cubic NdRh3C [Pm-3m, no. 221] / r2SCAN meta-GGA / bulk modulus K 202 GPa
orthorhombic BaLaPd2Sn4 [Amm2, no. 38] / r2SCAN meta-GGA / Ba 5p orbital occupancy per atom 6.0 / barycentre of the filled part of the Ba 5p band referenced to the Fermi energy -13.51 eV / La 5d orbital occupancy per atom 2.0 / barycentre of the filled part of the La 5d band referenced to the Fermi energy -2.01 eV / La 4f orbital occupancy per atom 0.1 / barycentre of the filled part of the La 4f band referenced to the Fermi energy -1.41 eV
rhombohedral Sc3Co8Zn [R3m, no. 160] / r2SCAN meta-GGA / ħω_p 3.24 eV / rms Fermi velocity ⟨v_F²⟩^(1/2) 2.38 ×10⁵ m/s / ρλ 14.0 ×10⁻¹⁶ Ω m² / smallest intraband plasma frequency 2.78 eV / Drude plasma energy (maximum over directions) 3.45 eV / ρλ along the most favorable axis 12.3 ×10⁻¹⁶ Ω m²
cubic YFe4P12 [Im-3, no. 204] / r2SCAN meta-GGA / abs. cross section per particle volume (small sphere in water, 400–700 nm) 5.3 μm²/μm³ / abs. cross section per particle volume (small sphere in water, 700–1350 nm) 0.86 μm²/μm³
Bi2CuTaO6 [P21/c] / r2SCAN shifted to the HSE06 gap / refractive index n at 27° from [100] (λ = 589 nm) 2.49 / n (E ∥ b, λ = 589 nm) 2.50 / refractive index (589 nm, 55° from c) 2.60
orthorhombic CaLaIr2Zn [Imm2, no. 44] / r2SCAN meta-GGA / interband part of Im ε(ω) at a photon energy of 0.5 eV 27 / interband part of Im ε(ω) at a photon energy of 0.75 eV 35 / interband part of Im ε(ω) at a photon energy of 1 eV 23 / interband part of Im ε(ω) at a photon energy of 1.25 eV 24 / interband part of Im ε(ω) at a photon energy of 1.5 eV 26 / interband part of Im ε(ω) at a photon energy of 2 eV 17
cubic WNi4Pd [F-43m, no. 216] / r2SCAN meta-GGA / mean atoms-in-molecules (AIM) charge on W 0.98 e / mean atoms-in-molecules (AIM) charge on Ni -0.15 e / mean atoms-in-molecules (AIM) charge on Pd -0.38 e
RbCuPuCl5 [C2/c] / r2SCAN+rVV10 / electron density-of-states effective mass 6.7 m₀ / NC (300 K) 4.3e+20 cm^-3 / splitting between the lowest CB and the next like-spin CB 0.00 eV / opposite-spin CB edge relative to the overall CB minimum 1.69 eV / valence-band hole effective mass 13 m₀ / hole density-of-states effective mass 8.1 m₀